{"compound": "amorphous oxide with a metal composition of In:Ga:Zn = 3:1:2", "system": "O atom (bonded to 1 In and 3 Zn; 3.02 Å from the defect) at an O vacancy (charge 0; the missing O was bonded to 1 In, 1 Ga and 2 Zn; nearest metals Ga at 1.7 Å, In at 1.9 Å, Zn at 2.4 Å, Zn at 2.9 Å and Zn at 2.9 Å)", "method": "HSE06 on r2SCAN geometries", "remark": "such values missed their lab check; a learned potential made the glass; includes a lasting rearrangement of the glass", "¹⁷O QCC (C_Q) [MHz]": 4.78}
{"compound": "Al(111) + 0.9 Cl nm⁻² (terrace)", "system": "etch step *AlCl2 + *Cl → AlCl3(g) (the Al is an adatom, and takes Cl from the terrace), surface area of 1.10 nm² per cell", "method": "r2SCAN+rVV10", "ΔE_ZPE for the activation barrier [eV]": -0.01, "zero-point correction to the reaction energy to the separated products [eV]": 0.00}
{"compound": "COOH(ads) → CO2(ads) + H(ads) on the Rh(211) surface", "method": "harmonic transition-state theory on optB88-vdW//rev-vdW-DF2", "remark": "the same calculation in rev-vdW-DF2 missed its lab check on barriers", "log10 kf(200 °C) in s⁻¹": 5.8, "log10 kf(300 °C) in s⁻¹": 7.1, "log10 kf(400 °C) in s⁻¹": 8.1, "log10 of the reverse reaction rate per site in s⁻¹ at unit coverages and 300 °C": 5.0}
{"compound": "gas-phase dissociative ionization e⁻ + InBr3(py) → InBr2(py) + Br⁺ + 2 e⁻", "system": "py: pyridine", "method": "r2SCAN-D4//ωB97X-D3(BJ)", "remark": "not checked against measurements", "thermodynamic threshold energy at 0 K [eV]": 15.25}
{"compound": "cubic diamond (C)", "system": "(V_C + V_C) complex, charge 0, spin 1, about C2 symmetry, nucleus: C with 4 C at 1.54 to 1.56 Å, 4.4 Å from the atom with the most spin, mean of 2 alike", "method": "HSE06", "remark": "the ground state is unsure; may be spin-contaminated", "principal ¹³C hyperfine coupling constant of smallest magnitude [MHz]": -6.86, "principal ¹³C hyperfine coupling constant of intermediate magnitude [MHz]": -7.01, "A(¹³C) principal value (largest in magnitude) [MHz]": -11.2, "core contribution to A_iso(¹³C) [MHz]": 1.50}
{"compound": "the reaction CH3C(CH3)NCCH2* → CH3C(CH2)NCCH2* + H* on Si-terminated CoSi2(111)", "method": "harmonic transition-state theory on r2SCAN+rVV10//rev-vdW-DF2", "remark": "the same calculation in rev-vdW-DF2 missed its lab check on barriers", "log10 kf(200 °C) in s⁻¹": 5.2, "log10 kf(300 °C) in s⁻¹": 6.4, "log10 kf(400 °C) in s⁻¹": 7.3, "log10 of the reverse reaction rate per site in s⁻¹ at unit coverages and 300 °C": 6.1}
{"compound": "ZrO2:Al (monoclinic P21/c, Al = 12.5% of cations, compensating V_O = 3.12% of O sites, adjacent cation planes ⊥ polar-phase b filled sequentially with Al)", "system": "fully relaxed Zr28Al4O62 supercell", "method": "HSE06", "remark": "not checked against measurements", "calculated E_gap (counting any defect levels) [eV]": 5.43}
{"compound": "gaseous HNSi", "system": "name: iminosilylene", "method": "ωB97M-V//ωB97X-D3(BJ)", "remark": "more diffuse functions might bind the anion more; the ion is at best metastable", "adiabatic electron affinity [eV]": -0.32}